Calculated properties

rock salt AlN with Ti on 4.17% of the cation sites and C on 4.17% of the anion sites, stress-free, one quasi-random Al46Ti2C2N46 cell / r2SCAN+rVV10 / mean Bader net atomic charge on aluminum 2.54 e / mean Bader net atomic charge on titanium 2.02 e / mean Bader net atomic charge on nitrogen -2.51 e / mean Bader net atomic charge on carbon -2.74 e
wurtzite AlN alloyed with Ca and V at 16.7% and 8.33% of the cation sites, respectively, 0 GPa, Al₃₆Ca₈V₄N₄₈ quasirandom supercell, single configuration / r2SCAN+rVV10 / mean Bader net atomic charge on aluminum 2.49 e / mean Bader net atomic charge on calcium 1.43 e / mean Bader net atomic charge on vanadium 1.97 e / mean Bader net atomic charge on nitrogen -2.27 e